Simulation summary

- O-vacancy complex with 2 N in place of 2 neighboring O, near the interface between amorphous La2O3 and the amorphous SiO2 beneath it, within non-crystalline La2O3, 0.5 Å from interface no. 1: r2SCAN (remark: one site in one model; involves a charge at which the stack's own anions bond to each other; the same calculation in HSE06 missed its lab check) (+2/0) charge transition level above the VBM of amorphous La2O3 0.60 eV
- oxygen vacancy (V_O) close to the interface between amorphous La2O3 and amorphous HfO2, within a-La2O3, 5.8 Å beyond interface 2, first shell of 4 La: HSE06 (remark: one site in one model; includes a wider rearrangement of the stack; not converged with the cell's size; a lower structure may be missing; this method missed its lab check) (+2/+1) charge transition level above the VBM of amorphous La2O3 3.34 eV, E_CBM(a-La2O3) − ε(+2/+1) 1.39 eV, (+2/+1) charge transition level above the VBM of amorphous HfO2 4.05 eV, E_CBM(a-HfO2) − ε(+2/+1) 1.51 eV